Ag2VNbO6 (No. 225) by PBEsol → hole effective mass mh* harmonically averaged over directions 1.558 m_e